DFT results

Q: What does r²SCAN+rVV10 give for the reaction O-H* + SiMe3(NHSiMe3) → O-SiMe3* + SiMe3(NH2) (first ligand exchange) on SiO$_2$(101) surface (α-cristobalite) bearing 4.9 OH/nm² as single silanols (1.63 nm² supercell)?
A: The length of the new Si-O bond in the product is 1.66 Å.